{"formula": "Zr3Ni4Bi4", "sg": "I-42m, #121", "xc": "r²SCAN", "max. phonon frequency [1/cm]": 239, "zone-center wavenumber νLO of the highest longitudinal mode [1/cm]": 239, "first moment of the normalized phonon density of states [1/cm]": 152, "θD (from mean phonon frequency) [K]": 292, "largest gap in the phonon spectrum [1/cm]": 8, "energy of zero-point lattice vibrations [meV/atom]": 28.3}
{"formula": "CaGeIrO5", "sg": "C2/c, #15", "xc": "r²SCAN", "remark": "may be too low, without LO-TO splitting", "max. phonon frequency [1/cm]": 816}
{"formula": "YNiAl4Ge2", "sg": "R-3m, #166", "xc": "r²SCAN", "max. phonon frequency [1/cm]": 373, "first moment of the normalized phonon density of states [1/cm]": 220, "θD (from mean phonon frequency) [K]": 422, "largest gap in the phonon spectrum [1/cm]": 0, "energy of zero-point lattice vibrations [meV/atom]": 41.0, "specific heat at constant volume at 298 K [kJ/(kg K)]": 0.449}
{"formula": "ThRu2Si2", "sg": "I4/mmm, #139", "xc": "r²SCAN", "max. phonon frequency [1/cm]": 394, "first moment of the normalized phonon density of states [1/cm]": 228, "θD (from mean phonon frequency) [K]": 437, "largest gap in the phonon spectrum [1/cm]": 90, "energy of zero-point lattice vibrations [meV/atom]": 42.3, "specific heat at constant volume at 298 K [kJ/(kg K)]": 0.226}
{"formula": "SrZnVF6", "sg": "P312", "xc": "r2SCAN+U", "max. phonon frequency [1/cm]": 486, "zone-center wavenumber νLO of the highest longitudinal mode [1/cm]": 486, "first moment of the normalized phonon density of states [1/cm]": 247, "θD (from mean phonon frequency) [K]": 474, "largest gap in the phonon spectrum [1/cm]": 46, "energy of zero-point lattice vibrations [meV/atom]": 46.0}
{"formula": "BaLa2O4", "sg": "Pnma", "xc": "r²SCAN", "max. phonon frequency [1/cm]": 549, "zone-center wavenumber νLO of the highest longitudinal mode [1/cm]": 549, "first moment of the normalized phonon density of states [1/cm]": 223, "θD (from mean phonon frequency) [K]": 428, "largest gap in the phonon spectrum [1/cm]": 52, "energy of zero-point lattice vibrations [meV/atom]": 41.5}
{"formula": "Cs2Ni3S4", "sg": "Fmmm, #69", "xc": "r²SCAN", "max. phonon frequency [1/cm]": 375, "first moment of the normalized phonon density of states [1/cm]": 199, "θD (from mean phonon frequency) [K]": 382, "largest gap in the phonon spectrum [1/cm]": 16, "energy of zero-point lattice vibrations [meV/atom]": 37.0, "specific heat at constant volume at 298 K [kJ/(kg K)]": 0.357}
{"formula": "cesium trivanadate (CsV3O8)", "sg": "P21/m, #11", "xc": "r²SCAN", "max. phonon frequency [1/cm]": 1066, "zone-center wavenumber νLO of the highest longitudinal mode [1/cm]": 1066, "first moment of the normalized phonon density of states [1/cm]": 394, "θD (from mean phonon frequency) [K]": 756, "largest gap in the phonon spectrum [1/cm]": 163, "energy of zero-point lattice vibrations [meV/atom]": 73.3}